Formula & System & Theory & Remark & Result \\
\hline
gaseous Ir(C4H6) & name: (butadiene)iridium & ωB97X-D3(BJ) & - & zero-point energy 2.394 eV \\
gaseous Hf(SH)3 & name: tris(sulfanyl)hafnium & ωB97X-D3(BJ) & - & zero-point energy 0.688 eV; lowest harmonic wavenumber 47 cm-1; highest harmonic wavenumber 2720 cm-1 \\
gaseous SiF3(NiPr2) & name: (diisopropylamino)trifluorosilane & ωB97X-D3(BJ) & - & zero-point energy 5.635 eV \\
gaseous SnHMe⁺ & doublet, rearranged, cation of: hydrido(methyl)tin & ωB97X-D3(BJ) & - & zero-point energy 1.239 eV; lowest harmonic wavenumber 137 cm-1; highest harmonic wavenumber 3190 cm-1 \\
gaseous GaMe2(CH2SiMe3) & name: dimethyl(trimethylsilylmethyl)gallium & ωB97X-D3(BJ) & - & zero-point energy 5.712 eV \\
gaseous Co(CO)(NO)(CNMe)⁻ & doublet, anion of: carbonyl(methyl isocyanide)(nitrosyl)cobalt & ωB97X-D3(BJ) & - & zero-point energy 1.673 eV \\
gaseous NbOF2⁺ & singlet, cation of: difluorooxoniobium & ωB97X-D3(BJ) & - & zero-point energy 0.212 eV \\
gaseous GeEtCl2⁻ & singlet, anion of: dichloro(ethyl)germanium & ωB97X-D3(BJ) & - & zero-point energy 1.828 eV \\
gaseous Zr(MeCp)Me⁺ & doublet, cation of: methyl(methylcyclopentadienyl)zirconium & ωB97X-D3(BJ) & - & zero-point energy 3.993 eV \\
gaseous Nb(NtBu)(NEt2)3⁺ & doublet, cation of: (tert-butylimido)tris(diethylamido)niobium (TBTDEN) & ωB97X-D3(BJ) & - & zero-point energy 14.916 eV \\
gaseous BMe(OH)2 & name: dihydroxy(methyl)borane & ωB97X-D3(BJ) & - & zero-point energy 1.938 eV \\
gaseous WSCl⁻ & triplet, anion of: chlorosulfidotungsten & ωB97X-D3(BJ) & a ground state's spin is unsure & zero-point energy 0.058 eV \\
gaseous RuF3(OH)⁺ & doublet, cation of: trifluoro(hydroxo)ruthenium & ωB97X-D3(BJ) & - & zero-point energy 0.591 eV; lowest harmonic wavenumber 160 cm-1; highest harmonic wavenumber 3577 cm-1 \\
gaseous Ru(CO)3(thf) & name: tricarbonyl(tetrahydrofuran)ruthenium & ωB97X-D3(BJ) & - & zero-point energy 3.946 eV \\
gaseous Sn(OH)(dmap)⁺ & doublet, cation of: (1-dimethylamino-2-propoxo)(hydroxo)tin & ωB97X-D3(BJ) & - & zero-point energy 5.105 eV \\
gaseous GeH2MeCl⁺ & doublet, cation of: chloro(methyl)germane & ωB97X-D3(BJ) & - & zero-point energy 1.396 eV; lowest harmonic wavenumber 118 cm-1; highest harmonic wavenumber 3260 cm-1 \\
gaseous TeMe(SH)⁻ & doublet, anion of: methyl(sulfanyl)tellurium & ωB97X-D3(BJ) & - & zero-point energy 1.208 eV; lowest harmonic wavenumber 65 cm-1; highest harmonic wavenumber 3177 cm-1 \\
gaseous GaBr3(CO)⁺ & doublet, cation of: tribromo(carbonyl)gallium & ωB97X-D3(BJ) & - & zero-point energy 0.277 eV; lowest harmonic wavenumber 49 cm-1; highest harmonic wavenumber 2366 cm-1 \\
gaseous InMeI⁺ & singlet, cation of: iodo(methyl)indium & ωB97X-D3(BJ) & - & zero-point energy 1.006 eV; lowest harmonic wavenumber 92 cm-1; highest harmonic wavenumber 3197 cm-1 \\
gaseous Ru(allyl)I(CO)3⁻ & doublet, rearranged, anion of: (allyl)tricarbonyliodoruthenium & ωB97X-D3(BJ) & - & zero-point energy 2.603 eV \\
gaseous Sn(dmamp)⁻ & triplet, rearranged, anion of: (1-dimethylamino-2-methyl-2-propoxo)tin & ωB97X-D3(BJ) & - & zero-point energy 5.404 eV \\
gaseous Mg(SiH3)Cl & name: chloro(silyl)magnesium & ωB97X-D3(BJ) & - & zero-point energy 0.697 eV; lowest harmonic wavenumber 85 cm-1; highest harmonic wavenumber 2217 cm-1 \\
gaseous ScO(OH) & name: hydroxooxoscandium & ωB97X-D3(BJ) & - & zero-point energy 0.416 eV \\
gaseous IrCp(CO)(PH3)⁺ & doublet, cation of: carbonyl(cyclopentadienyl)(phosphine)iridium & ωB97X-D3(BJ) & - & zero-point energy 3.351 eV \\
gaseous Mn(OH)(CO)3⁻ & doublet, anion of: tricarbonyl(hydroxo)manganese & ωB97X-D3(BJ) & - & zero-point energy 1.021 eV \\
gaseous Ta(NtBu)Cl & name: (tert-butylimido)chlorotantalum & ωB97X-D3(BJ) & - & zero-point energy 3.488 eV \\
gaseous Mo(EtCp)H2 & name: (ethylcyclopentadienyl)dihydridomolybdenum & ωB97X-D3(BJ) & - & zero-point energy 4.164 eV \\
gaseous Te(vinyl)Cl⁻ & doublet, anion of: chloro(vinyl)tellurium & ωB97X-D3(BJ) & - & zero-point energy 1.147 eV; lowest harmonic wavenumber 49 cm-1; highest harmonic wavenumber 3208 cm-1 \\
gaseous W(NH2)2 & name: diamidotungsten & ωB97X-D3(BJ) & a ground state's spin is unsure & zero-point energy 1.362 eV; lowest harmonic wavenumber 103 cm-1; highest harmonic wavenumber 3622 cm-1 \\
gaseous W(CO)5(N2)⁻ & doublet, in loosely held pieces, anion of: pentacarbonyl(dinitrogen)tungsten & ωB97X-D3(BJ) & - & zero-point energy 1.263 eV \\
gaseous SrI & name: strontium monoiodide & ωB97X-D3(BJ) & the neutral has a lower form & zero-point energy 0.013 eV; harmonic wavenumber 210 cm-1 \\
gaseous SnH2(CO)⁻ & doublet, anion of: carbonyldihydridotin & ωB97X-D3(BJ) & - & zero-point energy 0.458 eV; lowest harmonic wavenumber 98 cm-1; highest harmonic wavenumber 1828 cm-1 \\